| Crystal | System | Method | Remark | Final-state energy relative to the neutral passivated site and a hole at the valence-band top of Si0.75Ge0.25 [eV] |
|---|---|---|---|---|
| SiO2 on strained Si0.75Ge0.25(001), lattice-matched in-plane to Si | Si dangling bond (backed by two Si and one Ge, a centre of the Pb family) near the interface, 0.9 Å into the Si0.75Ge0.25 from interface 1, total charge +1, reaction: Si-H → bare Si + H on a nearby anion | HSE06 | one path at one site in one model; this method missed its lab check | 1.89 |